DFT results

| formula | symmetry | case | theory | remark | surface energy γ [J m-2] |
|---|---|---|---|---|---|
| Au₃Pb₂ | #43 | (010) slab | r2SCAN+rVV10 | perhaps lowered by a distortion | 0.79 |
| Bi3AsTe3 | P21/m | (102) surface | r2SCAN+rVV10 | - | 0.30 |
| ZrTi2O6 | P1 | (110) surface | DFT-r2SCAN | - | 1.26 |
| Pd₂AuHg | #225 | (331) slab | RPBE | - | 0.76 |